DFT results

trigonal I2La2NiSi (#156) | r²SCAN+rVV10 | mean electron mass: 4.90 electron masses